First-principles data

Ru (space group P63/mmc), free-standing 1.17 nm thick (10-10) film, 10 atomic layers, both faces Ru-terminated and cut 0.78 Å above the next layer, with 8.7 N atoms/nm² adsorbed in an ordered layer on the top face, 300 K, current along [0001]; DFT-r2SCAN (remark: not checked against measurements; magnetic here, unlike the bulk, perhaps spuriously; functionals differ widely on its moments); ballistic conductance per unit width at E − EF = -0.2 eV 11.8 G₀/nm; ballistic conductance per unit width at E − EF = -0.1 eV 11.9 G₀/nm; ballistic conductance per unit width at E − EF = +0.1 eV 13.6 G₀/nm; ballistic conductance per unit width at E − EF = +0.2 eV 13.6 G₀/nm
initially bare Si(111), with adatoms and rest atoms (2×2), after adsorbing 15.6 H per nm², 1.53 nm² cell; r2SCAN+rVV10 (remark: a rebuilt layer, which a real surface needn't reach; this method missed its lab check on level shifts); E_VBM − E_vac of the slab -4.99 eV; slab EC relative to the vacuum level -3.68 eV